Simulation summary

According to PBE+D3(BJ), orthorhombic MgLiN (remark: doubtful; without LO-TO splitting) has a highest zone-center phonon of 642 cm⁻¹.
At the MACE-MPA-0+D3(BJ) (machine-learned potential) level, TiHfCaBaO₆ in F-43m (remark: without LO-TO splitting) shows a highest zone-center phonon of 827 cm⁻¹.
At the DFT-LDA level, AlBNAs in P3m1 (remark: without LO-TO splitting) shows a highest zone-center phonon of 876 cm⁻¹.
At the DFT (PBE) level, an isolated sheet of Zn₂NBr (remark: without LO-TO splitting) shows a highest zone-center phonon of 586 cm⁻¹.
At the MACE-MPA-0 (machine-learned potential) level, VCoN₂ in R-3m (remark: without LO-TO splitting) shows a highest zone-center phonon of 352 cm⁻¹.
At the PET-OMat-S (machine-learned potential) level, WTiSi₄ in Amm2 (remark: without LO-TO splitting) shows a highest zone-center phonon of 411 cm⁻¹.
At the PET-MAD-S 1.6 (machine-learned potential) level, CdMgAg₄La₂ in P4/mmm (remark: without LO-TO splitting) shows a highest zone-center phonon of 167 cm⁻¹.
According to PET-OMat-S (machine-learned potential), AlGa₅SbAs₅ in Pm (remark: without LO-TO splitting) has a highest zone-center phonon of 347 cm⁻¹.